Computed values

[rev-vdW-DF2] MgPb3O4 [I4mm], (001) in-plane biaxial strain of +2.25%, no out-of-plane cell relaxation: average nearest-neighbor distance ⟨dNN⟩ = 2.160 Å, d_min(Pb–first shell) = 2.363 Å, maximum first-shell bond length around lead = 2.380 Å